DFT results

DFT-PBE run on Cs2AgInCl6 double perovskite, neutral missing Cs atom, 30-atom cell (remark: doubtful) finished: M_tot per cell = 0.168 μ_B, largest atomic spin magnetic moment = 0.057 μ_B
rev-vdW-DF2 run on Mg2CdZnTe4 [P3m1], Al incorporated on the Cd sublattice, 1 in 4 (remark: doubtful) finished: M_tot per cell = 0.233 μ_B, largest atomic spin magnetic moment = 0.022 μ_B
DFT-PBEsol run on GaZnInO4 [R3m], P incorporated on the O sublattice (next to 1 Ga and 3 In), 1 in 16 (remark: doubtful) finished: M_tot per cell = 0.368 μ_B, largest atomic spin magnetic moment = 0.095 μ_B
PBEsol+U run on Cd2MnS3 [P3m1], In substituting for Cd (site 2 of 2), 25% In (remark: not the ground state; doubtful: the moment doesn't fit the electron count, so bands are partly filled on this k-mesh) finished: M_tot per cell = 9.939 μ_B, largest atomic spin magnetic moment = 4.553 μ_B